formula  system  method  remark  interatomic distance between bonded C and F atoms [Å]  d_C-C [Å]  vertical offset Δz from the highest non-H atom of the pre-adsorption surface [Å]
α-cristobalite SiO2(101) with 4.9 single silanols per nm²  C atom (in C5HCuF6O2; bonded to 3 F and C; one of 2 alike) of the adsorbed product of the step O-H* + Cu(hfac)2 → O-Cu(hfac)* + Hhfac, coverage 0.61 per nm²  r²SCAN+rVV10  the product may have lower forms  1.34  1.54  4.0